First-principles data

Crystal, System, Functional, Remark, ²⁷Al nuclear quadrupole coupling constant (NQCC) [MHz], Integrated spin magnetization in the atom's Voronoi volume [electrons]
2H-aluminum nitride, "C incorporated on the N sublattice neighboring Mg incorporated on the Al sublattice, charge +1, spin 1/2, about C1 symmetry, nucleus: Al with 4 N at 1.87 to 1.96 Å, 2.91 Å from the atom with the most spin", DD-PBE0 on HSE06 geometries, this charge is never the stable one, 8.58, 0.017